{"formula": "ordered Ga0.5Al0.5Bi", "sg": "P-4m2", "case": "+4.5% shear strain between [100] and [001]", "xc": "SevenNet-0 (machine-learned potential)", "lowest optical phonon at the zone centre (negative if imaginary) [cm⁻¹]": 48.38}
{"formula": "AsP", "case": "two-dimensional (2D) nanosheet", "xc": "HSE06@PBE", "ionization potential [eV]": 4.79}
{"formula": "Al4SnO8", "sg": "C2/m", "case": "-0.75% biaxial strain in the (001) plane", "xc": "SevenNet-0 (machine-learned potential)", "energy relative to the unstrained cell [meV/atom]": 1.235, "mean in-plane stress, positive in tension [GPa]": -2.426}
{"formula": "NbMo", "sg": "Cmmm", "case": "at 4 GPa", "xc": "DFT (PBE)", "density of states within about 0.2 eV of the Fermi level [states/eV per atom]": 0.618, "mean Fermi velocity [10⁵ m/s]": 7.748}
{"formula": "TaVS5", "sg": "I4mm", "xc": "TPSS", "theoretical band gap [eV]": 0.00}
{"formula": "ordered Ga0.25Al0.75Sb0.5As0.5", "sg": "Pm", "case": "+2% uniaxial strain along [010], other dimensions held", "xc": "DFT (PBEsol)", "lowest optical phonon at the zone centre (negative if imaginary) [cm⁻¹]": 49.84}
{"formula": "Mg4HfTiS8", "sg": "P2221", "xc": "MACE-MPA-0+D3(BJ) (machine-learned potential)", "remark": "without LO-TO splitting", "highest zone-center phonon frequency [cm⁻¹]": 391}
{"formula": "SiGe5", "sg": "I-4m2", "xc": "GFN1-xTB (tight binding)", "theoretical smallest direct gap [eV]": 0.230}
{"formula": "HfVS4", "sg": "P-3m1", "xc": "PBE+D3(BJ)", "density of states within about 0.4 eV of the Fermi level [states/eV per atom]": 0.396, "spin polarisation near the Fermi level [%]": 69.81, "largest spin moment on one atom [μB]": 1.102}
{"formula": "SnMoS4", "sg": "P2/m", "xc": "r2SCAN+rVV10", "density [g/cm³]": 4.548, "mean distance to the nearest neighbour [Å]": 2.443, "lattice constant a [Å]": 5.621, "lattice constant b [Å]": 3.458, "lattice constant c [Å]": 6.444, "β of the conventional cell [°]": 91.70}
{"formula": "HfZrTiN3", "sg": "Imm2", "case": "+1.5% uniaxial strain along [100]", "xc": "DFT (PBEsol)", "lattice constant a [Å]": 3.182, "lattice constant b [Å]": 4.433, "lattice constant c [Å]": 9.343, "density [g/cm³]": 9.061, "mean distance to the nearest neighbour [Å]": 2.198, "shortest distance from N to its first shell of neighbours [Å]": 2.192}
{"formula": "W4S3Se5", "sg": "Cm", "case": "-0.75% biaxial strain in the (100) plane", "xc": "PBE+D3(BJ)", "lattice constant a [Å]": 25.78, "lattice constant b [Å]": 3.208, "lattice constant c [Å]": 5.553, "density [g/cm³]": 9.083, "mean distance to the nearest neighbour [Å]": 2.457, "shortest distance from Se to its first shell of neighbours [Å]": 2.525}